{"formula": "isolated slab with 6 metal-atom layers built from bulk ferroelectric Pca21 ZrO2 in the (111) orientation", "case": "polar axis c, with 1 × (OH⁻ added on the positive face and H⁺ added on the negative face), doped with 1 Si for Zr per 46 Å² cell, dopants in the outermost cation layer at the polarization's positive face", "xc": "LDA on r²SCAN+rVV10 geometries", "remark": "not checked against measurements", "dissolution energy of SiO2 (α-cristobalite) with formation of monoclinic ZrO2 [eV per Si]": 0.374}